Simulation summary

PET-OMat-S (machine-learned potential) gives a B-on-Al substitution (B_Al) (site 2 of 4) in ordered In0.375Ga0.125Al0.5P (space group P3m1) (sublattice concentration 1/12) an energy of substitution of 2.2 eV.